DFT results

| Compound | Symmetry | Functional | V/N [Å^3/atom] |
|---|---|---|---|
| AuZn2 | I4/mmm | BLYP | 16 |